DFT results

| Crystal | Space group | Case | Functional | Density of states within about 0.2 eV of the Fermi energy [states/eV per atom] | Mean carrier speed at the Fermi energy [10⁵ m/s] |
|---|---|---|---|---|---|
| orthorhombic nickel monoboride | Cmcm | +4.5% shear deformation between [100] and [010] | AM05 | 0.293 | 4.451 |